Simulation summary

Formula  Space group  Case  Functional  Remark  Result
Hf5Ga4 intermetallic  P63/mcm  -  r2SCAN  -  density of electronic states g(E) within roughly 0.4 eV on either side of the Fermi level 0.800 states/eV per atom
Ag2CuNTe4  I-4  -  HSEsol  -  density of electronic states g(E) within roughly 0.4 eV on either side of the Fermi level 0.233 states/eV per atom
Sc4CSeS2  P-1  -  r2SCAN  -  density of electronic states g(E) within roughly 0.4 eV on either side of the Fermi level 0.320 states/eV per atom; configurational energy (Cmmm ordering taken as zero) 30.34 meV atom⁻¹
Hf6GeAs2  P-62m  P-62m site ordering, fraction of unlike pairs = 50%  PBEsol  -  density of electronic states g(E) within roughly 0.4 eV on either side of the Fermi level 0.430 states/eV per atom
Pd3NiAu2 intermetallic  P4/mmm  nonmagnetic calculation  WC  -  density of electronic states g(E) within roughly 0.4 eV on either side of the Fermi level 1.274 states/eV per atom
hafnium zirconium vanadium nitride (HfZr2VN4)  C2  magnetic ordering: ferromagnetic  r2SCAN  -  density of electronic states g(E) within roughly 0.4 eV on either side of the Fermi level 0.296 states/eV per atom; spin polarization ratio near the Fermi energy 7.08 %; maximum local spin moment 1.972 μB
Y2Co3RhB4C2  C222  -  PBEsol  doubtful: the average over energy may be far from the value at the Fermi level itself, and can even change the other way  density of electronic states g(E) within roughly 0.4 eV on either side of the Fermi level 0.691 states/eV per atom
Mn4Pt2Pd2CoNi3  I4mm  -  r2SCAN  -  density of electronic states g(E) within roughly 0.4 eV on either side of the Fermi level 0.620 states/eV per atom; spin polarization ratio near the Fermi energy -26.34 %; maximum local spin moment 3.879 μB
TiV3Mn4 intermetallic  Pmmm  -  PBEsol  -  density of electronic states g(E) within roughly 0.4 eV on either side of the Fermi level 0.585 states/eV per atom; spin polarization ratio near the Fermi energy -9.02 %; maximum local spin moment 0.244 μB
AlGaNAs  Pmm2  -  SCAN  -  density of electronic states g(E) within roughly 0.4 eV on either side of the Fermi level 0.113 states/eV per atom
Rh6PdCu intermetallic  C2/m  ε_biax = +1.5% in the (001) plane  HISS  -  density of electronic states g(E) within roughly 0.4 eV on either side of the Fermi level 0.788 states/eV per atom
Ge5Si4C3  Pm  -  PBEsol  -  density of electronic states g(E) within roughly 0.4 eV on either side of the Fermi level 0.113 states/eV per atom
AgCuHgGeSe4  Ama2  +1.2% strain applied along the [100] axis  PBEsol  -  density of electronic states g(E) within roughly 0.4 eV on either side of the Fermi level 0.404 states/eV per atom; total energy per atom referenced to zero strain 0.439 meV atom⁻¹; uniaxial tensile stress (negative in compression) 0.543 GPa
Ti10Zn8InGa intermetallic  I4/mmm  -  r²SCAN+SOC  -  density of electronic states g(E) within roughly 0.4 eV on either side of the Fermi level 0.923 states/eV per atom
vanadium tin platinum selenide (VSn2PtSe8)  P3m1  -0.8% strain applied along the [0001] axis  PBEsol  -  density of electronic states g(E) within roughly 0.4 eV on either side of the Fermi level 0.371 states/eV per atom; spin polarization ratio near the Fermi energy 56.76 %; maximum local spin moment 1.929 μB
Ba5SrLa2In8 intermetallic  I4/mmm  ε_biax = +2% in the (100) plane  r²SCAN+SOC  -  density of electronic states g(E) within roughly 0.4 eV on either side of the Fermi level 0.648 states/eV per atom